First-principles data

compound & symmetry & method & result \\
\hline
AgGaSi2As2P2 & C2 & DFT (r2SCAN) & density 4.44 g/cm³; energy above competing phases 32 meV/atom; cohesive energy 3.63 eV/atom \\
PrOs$_2$Si$_2$ & No. 139 & DFT (r2SCAN) & density 10.92 g/cm³; energy above competing phases -94 meV/atom; states at Fermi level 0.46 per eV per atom \\
Hg$_2$TeF$_5$ & No. 8 & r2SCAN+rVV10 & density 6.86 g/cm³; energy above competing phases 20 meV/atom; cohesive energy 2.78 eV/atom; states at Fermi level 0.02 per eV per atom \\
SrAlSn & No. 156 & DFT (r2SCAN) & density 4.40 g/cm³; energy above competing phases 33 meV/atom; cohesive energy 3.38 eV/atom; states at Fermi level 0.36 per eV per atom \\